Computed values

tetragonal CoNiSi2(110) surface (P4/mmm), 5.9 Å thick layer by DFT-PBE -> mean density of states in a window of roughly ±0.2 eV centred on E_F 0.533 states/eV per atom
tetragonal CuZr2 (I4/mmm) by DFT (LDA) -> mean density of states in a window of roughly ±0.2 eV centred on E_F 0.595 states/eV per atom, Fermi velocity averaged over the Fermi surface 4.195 10⁵ m/s
hexagonal La2Al2I(11-20) surface (P63/mmc), 8.7 Å thick layer by r2SCAN+SOC -> mean density of states in a window of roughly ±0.2 eV centred on E_F 0.657 states/eV per atom
pyrite IrTe2(001) surface, 9.8 Å thick layer by vdW-DF-cx -> mean density of states in a window of roughly ±0.2 eV centred on E_F 0.532 states/eV per atom
cubic MnFe(110) surface (Pm-3m), 5.9 Å thick layer by DFT-r2SCAN -> mean density of states in a window of roughly ±0.2 eV centred on E_F 0.935 states/eV per atom, spin polarisation in the vicinity of the Fermi level -8.02 %, highest spin magnetic moment among all atomic sites 3.243 μ_B
orthorhombic HfMoP2(010) surface (Imm2), 8.6 Å thick layer by DFT-PBEsol -> mean density of states in a window of roughly ±0.2 eV centred on E_F 0.555 states/eV per atom
orthorhombic NbMnP(010) surface (Pnma), 3.6 Å thick layer by DFT-r2SCAN -> mean density of states in a window of roughly ±0.2 eV centred on E_F 0.659 states/eV per atom, spin polarisation in the vicinity of the Fermi level -17.83 %, highest spin magnetic moment among all atomic sites 2.765 μ_B
cubic CoAl3(111) surface (Pm-3m), 10.9 Å thick layer by DFT-PBE -> mean density of states in a window of roughly ±0.2 eV centred on E_F 0.475 states/eV per atom
CoB, (010) film, about 11 Å thick, with Al for the outermost B by DFT-PBEsol -> mean density of states in a window of roughly ±0.2 eV centred on E_F 0.661 states/eV per atom, spin polarisation in the vicinity of the Fermi level -14.06 %, highest spin magnetic moment among all atomic sites 0.476 μ_B
AuCuSn8 (C222), (100) surface, 9.7 Å film by DFT-r2SCAN -> mean density of states in a window of roughly ±0.2 eV centred on E_F 0.449 states/eV per atom
NiAl, film with its surfaces parallel to the (110) planes, around 12 angstroms thick, outermost aluminum swapped out for tin by DFT-PBEsol -> mean density of states in a window of roughly ±0.2 eV centred on E_F 0.500 states/eV per atom
tetragonal CsO2 (I4/mmm) by DFT-PBEsol -> mean density of states in a window of roughly ±0.2 eV centred on E_F 2.098 states/eV per atom, Fermi velocity averaged over the Fermi surface 0.981 10⁵ m/s
trigonal HfTe2 (P-3m1), 2D form, 3-layer by DFT (LDA) -> mean density of states in a window of roughly ±0.2 eV centred on E_F 0.290 states/eV per atom
BaZn2Sn2, film with its surfaces parallel to the (100) planes, around 7 angstroms thick, outermost barium swapped out for rubidium by DFT-PBEsol -> mean density of states in a window of roughly ±0.2 eV centred on E_F 0.459 states/eV per atom
trigonal VSiC2 (P3m1) by DFT-PBEsol -> mean density of states in a window of roughly ±0.2 eV centred on E_F 0.423 states/eV per atom, polycrystalline shear modulus in the Voigt-Reuss-Hill approximation 92.80 GPa, E_Hill 243.5 GPa, C11 379.4 GPa, C12 130.5 GPa, C13 137.4 GPa
trigonal Au3AgIn(11-20) surface (P3m1), 9.2 Å thick layer by DFT-PBEsol (remark: doubtful) -> mean density of states in a window of roughly ±0.2 eV centred on E_F 0.372 states/eV per atom
B20 NiSi(001) surface (P213), 11.3 Å thick layer by WC -> mean density of states in a window of roughly ±0.2 eV centred on E_F 0.366 states/eV per atom
orthorhombic IrCo3(110) surface (Cmc21), 8.7 Å thick layer by DFT-PBE -> mean density of states in a window of roughly ±0.2 eV centred on E_F 1.268 states/eV per atom, spin polarisation in the vicinity of the Fermi level -48.07 %, highest spin magnetic moment among all atomic sites 1.925 μ_B
ZrVSi (P4/nmm) by DFT-PBE -> mean density of states in a window of roughly ±0.2 eV centred on E_F 0.499 states/eV per atom
TaWMo (P3m1), (11-20) surface, 9.1 Å film by DFT-PBE -> mean density of states in a window of roughly ±0.2 eV centred on E_F 0.730 states/eV per atom
tetragonal Nb4CN2(100) surface (I-4m2), 4.4 Å thick layer by DFT-PBE -> mean density of states in a window of roughly ±0.2 eV centred on E_F 0.588 states/eV per atom
NbMo2, (10-10) film, about 12 Å thick ({211} on the underlying cubic axes) by DFT (LDA) -> mean density of states in a window of roughly ±0.2 eV centred on E_F 0.743 states/eV per atom
beta-tin-type InSb(100) surface, 5.8 Å thick layer by DFT-PBEsol -> mean density of states in a window of roughly ±0.2 eV centred on E_F 0.379 states/eV per atom
In2Al5 (R-3m), (11-20) surface, 7.7 Å film by optB88-vdW (remark: doubtful) -> mean density of states in a window of roughly ±0.2 eV centred on E_F 0.401 states/eV per atom
FeRu3 (P63/mmc) by DFT-PBEsol -> mean density of states in a window of roughly ±0.2 eV centred on E_F 0.862 states/eV per atom
tetragonal Ti2PtAu(110) surface (P4/mmm), 6.0 Å thick layer by DFT-PBEsol -> mean density of states in a window of roughly ±0.2 eV centred on E_F 1.023 states/eV per atom
orthorhombic ordered NbAs0.5P0.5(010) surface (Imm2), 15.3 Å thick layer by DFT-r2SCAN -> mean density of states in a window of roughly ±0.2 eV centred on E_F 0.395 states/eV per atom
tetragonal Zr2CN(110) surface (P4/mmm), 11.5 Å thick layer by DFT (LDA) -> mean density of states in a window of roughly ±0.2 eV centred on E_F 0.245 states/eV per atom
Mo(110) surface, 20.1 Å thick layer by DFT-r2SCAN -> mean density of states in a window of roughly ±0.2 eV centred on E_F 0.709 states/eV per atom
tetragonal HfPdBi (I4mm) by DFT-PBE -> mean density of states in a window of roughly ±0.2 eV centred on E_F 0.482 states/eV per atom, Fermi velocity averaged over the Fermi surface 5.304 10⁵ m/s
hexagonal HfMoN2(11-20) surface (P-6m2), 5.9 Å thick layer by DFT (LDA) -> mean density of states in a window of roughly ±0.2 eV centred on E_F 0.656 states/eV per atom
ThCr2Si2-type SrCo2P2 by DFT-PBEsol -> mean density of states in a window of roughly ±0.2 eV centred on E_F 0.725 states/eV per atom, spin polarisation in the vicinity of the Fermi level 29.39 %, highest spin magnetic moment among all atomic sites 0.311 μ_B